First-principles data

Task: estimate the scalar-relativistic ωB97M-V result for an isolated neutral Cu–Pt atom pair (energies in the center-of-mass system, collision at zero impact parameter, lowest state found) (remark: not checked against measurements; lacks spin-orbit coupling, which matters here).
Answer: minimum internuclear distance at a collision energy of 1 eV 1.807 angstrom, minimum internuclear distance at a collision energy of 3 eV 1.722 angstrom, minimum internuclear distance at a collision energy of 10 eV 1.559 angstrom, minimum internuclear distance at a collision energy of 30 eV 1.355 angstrom and minimum internuclear distance at a collision energy of 100 eV 1.103 angstrom

Q: What does r2SCAN give for Al on Sn's site next to F on O's site in rutile SnO2 in P42/mnm (charge 0) (remark: such values missed their lab check, which had only other elements)?
A: The initial-state Sn 3d core-level binding-energy shift relative to the perfect crystal, averaged over 2 atoms 3.0 Å from the defect center is 0.41 eV and the initial-state Sn 3d core-level binding-energy shift relative to the perfect crystal, averaged over 2 atoms 3.2 Å from the defect center is -0.03 eV.

Task: estimate the transition-state theory on r²SCAN+rVV10 result for bis(ethylcyclopentadienyl)ruthenium adsorbed on a full inhibitor layer of HCOOH (bound by HCOOH → CHO2* + ½ H2; 6.7 per nm²), less one molecule per cell, on bare Cu(111) (1.48 nm² cell) (remark: not checked against measurements; with estimated vibrations).
Answer: molecular desorption activation energy from the local Arrhenius slope at 250 °C 0.85 eV, log10 of the prefactor of molecular desorption in s⁻¹ at 250 °C 18.2, log10[k_des,mol (s⁻¹)] at 150 °C 8.0, log10[k_des,mol (s⁻¹)] at 250 °C 10.0 and log10[k_des,mol (s⁻¹)] at 350 °C 11.3

Q: What does B2GP-PLYP-D3(BJ)//ωB97X-D3(BJ) give for the gas-phase dissociative electron attachment e⁻ + SiCl3(NMe2) → SiCl3⁻ + NMe2 (remark: not checked against measurements)?
A: The thermochemical threshold Eth(0 K) is 1.31 eV.

Task: estimate the r²SCAN+rVV10//rev-vdW-DF2 result for solid C4H9F3Ge (SMILES [CH3][Ge]([CH3])([CH3])[C](F)(F)F) (P21/m molecular solid, 2 f.u. in each primitive cell, hypothetical packing borrowed from the analogous silicon compound) (remark: the same calculation in rev-vdW-DF2 missed its lab check on differences between like compounds; melting and decomposition are ignored).
Answer: log10 vapour pressure (Pa) at -100 °C -2.4, log10 vapour pressure (Pa) at -50 °C 1.4, log10 vapour pressure (Pa) at 0 °C 3.7, log10 vapour pressure (Pa) at 25 °C 4.5 and sublimation temperature T_sub at a vapour pressure of 1 mmHg 238 K

Task: estimate the rev-vdW-DF2 result for an ordered monolayer of the sulfonic acid C6H6O3S (R-SO3H → RSO3* + ½ H2, R = phenyl) on bare W(110) (4.04 molecules per nm², 2 per cell) (remark: this kind of calculation missed its lab check; such changes were mostly too negative).
Answer: work-function modification Δϕ due to the coating -3.14 eV

Q: What does r2SCAN give for ZrO2 in the tetragonal P42/nmc structure with Sc replacing 6.25% of the cations, charge-balanced by vacancies on 1.56% of the O sites (in-plane cell vectors of the polar phase's (111) plane scaled by -3% biaxial strain, own orientation of lowest energy, one special quasi-random Zr30Sc2O63 cell) (remark: the same calculation in r2SCAN+rVV10 missed its lab check; the tetragonal cell is distorted, and is tetragonal only on average)?
A: The direction-averaged clamped-strain static permittivity is 26.9, the out-of-plane static permittivity at fixed strain, fourfold axis about 55° from the film normal is 27.5, the lowest eigenvalue of the clamped static dielectric tensor is 17.8, the middle principal static relative permittivity at fixed strain is 29.1 and the largest principal low-frequency dielectric constant, clamped (fixed strain) is 33.9.

Q: What does r²SCAN with a full core hole give for an O atom (neighbours Ga at 1.86 Å (which has 5 O), Ga at 1.88 Å (4 O), Zn at 2.13 Å (5 O)) in amorphous phase of In-Ga-Zn-O with 2:2:1 cation stoichiometry (pristine, quenched model 2, 1 eV broadening, energies calibrated against the measured ZnO peak) (remark: not checked against measurements; a learned potential made the glass)?
A: The O K-edge absorption cross section at the 1st of 4 peaks is 0.88 Mb, the X-ray absorption cross-section σ at the 2nd of 4 O K-edge peaks is 1.18 Mb, the σ_peak (O K-edge XAS, peak 3 of 4) is 0.88 Mb and the O K-edge absorption cross section at the 4th of 4 peaks is 0.39 Mb.

Task: estimate the rev-vdW-DF2//r²SCAN+rVV10 result for the etch step (*Ge)2(*GeH)Si(OH) + H2O(g) + H2O(g) → (*Ge)2Si(OH)2 + *GeH2 + H2O(g) (H2O breaking the Si-Ge dimer bond, with a second H2O as the proton's relay) on Si0.5Ge0.5(100)-(2×1), with one H on each dimer atom (at the Si that starts bonded to O at 1.66, Ge at 2.39, Ge at 2.39 and Ge at 2.46 Å, whose 2.46 Å bond breaks, 1.22 nm² cell) (remark: r2SCAN+rVV10 missed its lab check on barriers; one random arrangement of the alloy).
Answer: activation energy from the adsorbed state 0.94 eV, transition-state energy relative to the separated reactants 0.09 eV and ΔE‡_rev (adsorbed products → TS) 1.12 eV

Task: estimate the HSE06 on r²SCAN geometries result for a Ga atom (neighbours O at 1.82, 1.85, 1.86 and 1.92 Å; nearest metal Zn at 2.86 Å; 4.12 Å from the defect) at an O vacancy (charge +1; the missing O was bonded to 2 In and 1 Ga; nearest metals In at 1.7 Å, Ga at 1.9 Å, In at 2.3 Å, Ga at 3.7 Å and Ga at 3.7 Å) in amorphous InGaZnO4 (remark: a learned potential made the glass; this form is never the stable one in HSE06).
Answer: s contribution to the local spin moment in the PAW sphere 0.003 electrons, p-electron spin moment of the atom within its PAW sphere 0.004 electrons and nd↑ − nd↓ in the atom's PAW sphere 0.001 electrons

Task: estimate the r²SCAN+rVV10 result for gallium atom replacing sulfur in a free-standing 2H-WS2 monolayer (remark: such values missed their lab check).
Answer: E(−1/−2) - E_VBM 2.53 eV, E_CBM - E(−1/−2) -0.55 eV and ε(-1/-2) vs. vacuum -3.42 eV

Task: estimate the LDA result for an SnS-type monolayer of SnS (at +4% biaxial strain, relaxed from a polar start) (remark: not checked against measurements).
Answer: lattice period along the armchair axis 4.189 angstrom, zigzag lattice parameter azz 4.161 angstrom, height difference h between the uppermost and lowermost atomic planes 2.73 angstrom, cation off-centering along the armchair direction 0.308 angstrom, in-plane polarization P_2D 243 pC/m and Z_eff per metal atom over its polar displacement 4.3 e

Q: What does B2GP-PLYP-D3(BJ)//ωB97X-D3(BJ) give for the gas-phase ion-pair formation e⁻ + Nb(NMe2)3 → Nb(NMe2)2⁺ + NMe2⁻ + e⁻ (remark: not checked against measurements)?
A: The thermochemical threshold Eth(0 K) is 8.51 eV.

Task: estimate the HSE06 result for ZrO2 with tantalum on 12.5% of its cation sites and charge-compensating vacancies on 3.12% of its cation sites, in the polar orthorhombic Pca2_1 phase (relaxed lattice parameters and positions (zero stress), one Zr27Ta4O64 SQS, no configurational averaging) (remark: not checked against measurements).
Answer: computed VBM–CBM gap (counting any defect levels) 5.03 eV

Q: What does PBE0-D3(BJ) on r²SCAN+rVV10 geometries give for one Xe atom in BPSG oxide with atomic ratios B/Si = 3/14 and P/Si = 2/14 (simulation cell Si28B6P4O75) (at the migration bottleneck of one glass model, centred 1.57 Å from the nearest atom before gas insertion, tightest contact 2.83 Å from guest Xe to host O) (remark: not checked against measurements; the glass is a bond-switching model; a lower path may be missing)?
A: The percolation barrier for permeation through the glass, measured from the free gas is 2.46 eV and the overall diffusion barrier along the optimal minimum-energy path (MEP) through the glass, referenced to the lowest-energy site is 2.49 eV.

Task: estimate the CCSD(T)//ωB97X-D3(BJ) result for the gas-phase reaction e + SiF(SH) → Si(SH) + F⁺ + 2e (remark: not checked against measurements).
Answer: thermochemical threshold Eth(0 K) 23.45 eV